DFT results

4H-SiC, O dopant on a C site, 4H polytype, hexagonal (h) C site, charge +2, no free-carrier scattering, 1e20 defects/cm³, averaged over directions by PBEsol (partly with r2SCAN force constants) + T-matrix and Boltzmann transport (remark: the same calculation in r2SCAN missed its lab check on dopants that give free carriers; the defect's scattering is probably a little low) -> κ_lat at room temperature with the defect modeled as a pure force-constant perturbation 240 W/(m K)
beta-Si3N4 (P63/m), In on Si's site, charge -3, In relaxed off the site, like an interstitial beside a vacancy, no free-carrier scattering, 1e20 defects/cm³ by HSE06 (partly with r2SCAN force constants) + T-matrix and Boltzmann transport (remark: the same calculation in r2SCAN missed its lab check on dopants that give free carriers; the defect's scattering is probably a little low; this method makes the pure crystal's conductivity far too high) -> lattice thermal conductivity perpendicular to the c axis at room temperature 49.1 W/(m K), κL ∥ c at room temperature 79.4 W/(m K)
GaInZnO4 (R3m), Be dopant on a Ga site, ordered model, charge -1, no free-carrier scattering, 1e20 defects/cm³, averaged over directions by PBEsol (partly with r2SCAN force constants) + T-matrix and Boltzmann transport (remark: the same calculation in r2SCAN missed its lab check on dopants that give free carriers; the defect's scattering is probably a little low; the real, disordered material conducts heat much less well) -> κ_lat at room temperature with the defect modeled as a pure force-constant perturbation 19.9 W/(m K)
cubic In2O3, C dopant on an O site, charge +4, C relaxed off the site, like an interstitial beside a vacancy, no free-carrier scattering, 1e20 defects/cm³ by r2SCAN + T-matrix and Boltzmann transport (remark: this method missed its lab check on dopants that give free carriers; the defect's scattering is probably a little low; the change in the bonds probably reaches beyond the atoms calculated; rough, as an atom is too loosely held to be harmonic) -> κ_lat at room temperature with the defect modeled as a pure force-constant perturbation 8.55 W/(m K)
cubic BAs (F-43m), P on B's site, neutral by PBEsol (partly with r2SCAN force constants) + T-matrix and Boltzmann transport (remark: the same calculation in r2SCAN missed its lab check; rough, as its electronic state depends on the k-points; the force constants are rough) -> phonon thermal conductivity at room temperature and a defect density of 1 × 10¹⁷ cm⁻³ 1230 W/(m K), phonon heat conductivity for 1 × 10¹⁸ defects per cubic centimetre at room temperature 1030 W/(m K), phonon thermal conductivity at room temperature and a defect density of 1 × 10¹⁹ cm⁻³ 447 W/(m K), κph (T = 300 K, N_def = 1 × 10²⁰ cm⁻³) 103 W/(m K)
wurtzite AlN (P63mc), interstitial Cl, charge +1, no free-carrier scattering, 1e20 defects/cm³ by PBEsol (partly with r2SCAN force constants) + T-matrix and Boltzmann transport (remark: the same calculation in r2SCAN missed its lab check on dopants that give free carriers; the defect's scattering is probably a little low) -> lattice thermal conductivity perpendicular to the c axis at room temperature 129 W/(m K), κL ∥ c at room temperature 120 W/(m K)
wurtzite ZnO (P6_3mc), Sn dopant on a Zn site, charge +2, no free-carrier scattering, 1e20 defects/cm³, averaged over directions by r2SCAN + T-matrix and Boltzmann transport (remark: this method missed its lab check on dopants that give free carriers; the defect's scattering is probably a little low; the change in the bonds probably reaches beyond the atoms calculated) -> κ_lat at room temperature with the defect modeled as a pure force-constant perturbation 36.2 W/(m K)
α-Al2O3, C dopant on an O site, charge -2, no free-carrier scattering, 1e20 defects/cm³ by PBEsol (partly with r2SCAN force constants) + T-matrix and Boltzmann transport (remark: the same calculation in r2SCAN missed its lab check on dopants that give free carriers; the defect's scattering is probably a little low; the change in the bonds probably reaches beyond the atoms calculated) -> lattice thermal conductivity perpendicular to the c axis at room temperature 31.3 W/(m K), κL ∥ c at room temperature 31.9 W/(m K)
C (Fd-3m), V on C's site, charge -1, 2 unpaired electrons, no free-carrier scattering, 1e20 defects/cm³ by r2SCAN + T-matrix and Boltzmann transport (remark: this method missed its lab check on dopants that give free carriers; leaves out scattering by the defect's spin or reorientation) -> κph at room temperature for a 20 nm phonon-boundary scattering length 60.8 W/(m K), κph at room temperature for a 100 nm phonon-boundary scattering length 158 W/(m K), κph at room temperature for a 1000 nm phonon-boundary scattering length 291 W/(m K)
hexagonal GaN, Li dopant on a Ga site, charge -2, no free-carrier scattering, averaged over directions by r2SCAN + T-matrix and Boltzmann transport (remark: this method missed its lab check on dopants that give free carriers; the defect's scattering is probably a little low) -> phonon thermal conductivity at room temperature and a defect density of 1 × 10¹⁷ cm⁻³ 240 W/(m K), phonon heat conductivity for 1 × 10¹⁸ defects per cubic centimetre at room temperature 237 W/(m K), phonon thermal conductivity at room temperature and a defect density of 1 × 10¹⁹ cm⁻³ 214 W/(m K), κph (T = 300 K, N_def = 1 × 10²⁰ cm⁻³) 132 W/(m K), lattice thermal conductivity at room temperature for a defect concentration of 1 × 10²¹ cm⁻³ 49.1 W/(m K)
alpha-Ga2O3 (R-3c), Li in an interstitial position, charge +1, no free-carrier scattering, 1e20 defects/cm³, averaged over directions by r2SCAN + T-matrix and Boltzmann transport (remark: this method missed its lab check on dopants that give free carriers; the defect's scattering is probably a little low) -> κph at room temperature for a 20 nm phonon-boundary scattering length 5.62 W/(m K), κph at room temperature for a 100 nm phonon-boundary scattering length 8.66 W/(m K), κph at room temperature for a 1000 nm phonon-boundary scattering length 12.8 W/(m K)
wurtzite InN (P63mc), P on In's site, charge +2, no free-carrier scattering, 1e20 defects/cm³, averaged over directions by PBEsol (partly with r2SCAN force constants) + T-matrix and Boltzmann transport (remark: the same calculation in r2SCAN missed its lab check on dopants that give free carriers; the host's gap nearly or wholly closes in this functional) -> κL (300 K, defect mass perturbation only) 69.7 W/(m K)